First-principles data

Compound; Functional; Remark; Thermochemical threshold energy at 0 K [eV]
gas-phase dissociative ionization e⁻ + Zr(SiMe3)Cl3 → ZrCl3⁺ + SiMe3 + 2 e⁻; B2GP-PLYP-D3(BJ)//ωB97X-D3(BJ); not checked against measurements; 10.36